DFT results

[GGA-PBEsol] monoclinic caustic soda: minimum distance from Na to its nearest neighbors = 2.314 Å, longest center-to-vertex distance in the Na coordination polyhedron = 2.763 Å